Calculated properties

When VMnBiO5 (P-1, #2) is calculated with r²SCAN+U (on a learned potential's structures, which DFT didn't relax again where its forces were small, with any size correction from that potential's own relaxations), the migration barrier for interstitial Cu along the easiest path is 0.434 eV.

We ran r²SCAN+rVV10 on MgAg2GeSe4 (I-4, #82) and found that its net magnetic moment is 0.00 μB/atom.

We ran r2SCAN on a F interstitial defect (F_i) in ilmenite-type NbLiO3 (R-3, #148) (remark: with the framework broken) and found that its binding energy of one added F atom is 0.09 eV.

When GaAgTe2 (I-42d, #122) is calculated with an optimally tuned hybrid (PBE-based, with a spin-orbit correction), the calculated excess of the least direct gap over the band gap, by the optimally tuned hybrid is 0.00 eV.